Computed values

Calculations on an O atom (bonded to 1 In, 2 Ga and 1 Zn; 3.85 Å from the defect) at an O vacancy holding one H (charge +1; as H on metal; the missing O was bonded to 2 In, 1 Ga and 1 Zn; nearest metals In at 2.0 Å, Zn at 2.2 Å, In at 2.8 Å, Ga at 3.3 Å and Ga at 3.5 Å) in amorphous InGaZnO4 (cooled at 270 K/ps) with LAK on r2SCAN geometries (remark: such values missed their lab check; a learned potential made the glass; includes a lasting rearrangement of the glass) yield a ¹⁷O quadrupolar coupling constant C_Q of 2.82 MHz.